DFT results

CHF3 on dehydrated amorphous SiO2 with strained, exposed Si and 1.4 free OH/nm² (molecular adsorption, coverage 0.69 nm⁻²) was studied in r2SCAN+rVV10 (remark: this method missed its lab check; one small patch, and a learned potential made the glass; the surface is metastable, as it has a lower form), where its energy of adsorption, negative when adsorption is favorable equals -0.45 eV.